compound, symmetry, theory, volume [Å³ per atom]
Ta₂AuAl₃, No. 194, GGA-PBEsol, 15.6